DFT results

solid Mg(C2H12B2N)2(dme) (C2H12B2N has SMILES [BH3-][N+]([BH3-])(C)C), C2/c molecular crystal with 4 formula units in the primitive unit cell by rev-vdW-DF2 (remark: this method missed its lab check on differences between like compounds; this functional's sublimation energies depend on the pseudopotentials) -> E_sub (no ZPE or thermal corrections) 131.0 kJ mol⁻¹, subl. enthalpy (298 K) 127.7 kJ mol⁻¹, intermolecular cohesive energy (molecules fixed in their crystal conformation) 137.5 kJ mol⁻¹, conformational energy change from the in-crystal to the relaxed gas-phase geometry -6.5 kJ mol⁻¹
solid Yb(C2H12B2N)2(thf)2 (C2H12B2N has SMILES [BH3-][N+]([BH3-])(C)C), P21/c molecular crystal with 4 formula units in the primitive unit cell by rev-vdW-DF2 (remark: this method missed its lab check on differences between like compounds; the crystal's bond lengths may be wrong, to judge by measurements; this functional's sublimation energies depend on the pseudopotentials) -> E_sub (no ZPE or thermal corrections) 150.7 kJ mol⁻¹, enthalpy of sublimation at 298 K, estimated as the static sublimation energy minus 2RT 145.7 kJ mol⁻¹, intermolecular cohesive energy (molecules fixed in their crystal conformation) 161.2 kJ mol⁻¹, conformational energy change from the in-crystal to the relaxed gas-phase geometry -10.5 kJ mol⁻¹